{"compound": "trigonal Zn2Ag2MgSr", "space_group": "P-3m1, No. 164", "method": "r²SCAN", "states at the Fermi level per eV per atom of its element (Sr 4d)": 0.59, "states at the Fermi level per eV per atom of its element (Ag 4d)": 0.030, "states at the Fermi level per eV per atom of its element (Zn 3d)": 0.004}
{"compound": "monoclinic RhSrF5", "space_group": "P21/c, No. 14", "method": "r²SCAN", "mean electron effective mass [electron masses]": 7.00}
{"compound": "La6CN2F3", "space_group": "C2/m", "method": "r²SCAN", "permittivity at 633 nm (ε1)": -2.9, "permittivity at 633 nm (ε2)": 4.1}
{"compound": "monoclinic ScPdLaTe3", "space_group": "P21/m, No. 11", "method": "r2SCAN+rVV10", "formation energy [eV per atom]": -1.4}
{"compound": "cubic SnAg6Ca12", "space_group": "Im-3, No. 204", "method": "r²SCAN", "absorption of a small sphere in water (400 to 700 nm) [μm²/μm³]": 37, "absorption of a small sphere in water (700 to 1350 nm) [μm²/μm³]": 7.3}
{"compound": "Ba2Pd3InSb4", "space_group": "P-4m2", "method": "r2SCAN+rVV10", "mean Bader basin volume (Ba) [Å³]": 26.4, "mean Bader basin volume (Pd) [Å³]": 22.7, "mean Bader basin volume (In) [Å³]": 22.7, "mean Bader basin volume (Sb) [Å³]": 27.6}
{"compound": "cubic RuCoScGe", "space_group": "F-43m, No. 216", "method": "r²SCAN", "reflectance (450 nm) [%]": 51, "reflectance (550 nm) [%]": 44, "reflectance (633 nm) [%]": 52, "reflectance (650 nm) [%]": 53}
{"compound": "Pt5Cu2", "space_group": "C2/c", "method": "r²SCAN", "interband ε2 (0.5 eV)": 147, "interband ε2 (0.75 eV)": 112, "interband ε2 (1 eV)": 82, "interband ε2 (1.25 eV)": 53, "interband ε2 (1.5 eV)": 35, "interband ε2 (2 eV)": 22}
{"compound": "tetragonal WLi2F6", "space_group": "P42/mnm, No. 136", "method": "r2SCAN+U shifted to the HSE06 gap", "refractive index at 589 nm (across c)": 1.58, "refractive index at 589 nm (along c)": 1.61}
{"compound": "orthorhombic Co2ZnCdF8", "space_group": "Cmmm, No. 65", "method": "r2SCAN+U", "volume [Å³ per atom]": 12}
{"compound": "K2PtI6", "space_group": "P4/mnc", "method": "r2SCAN+rVV10", "density [g/cm³]": 5.16, "lab value": "K2PtI6 (Fm-3m): density = 4.96 g/cm³ (298 K)"}
{"compound": "Ba8In3", "space_group": "P-1", "method": "r²SCAN", "mean Bader charge (Ba) [e]": 0.88, "mean Bader charge (In) [e]": -2.34}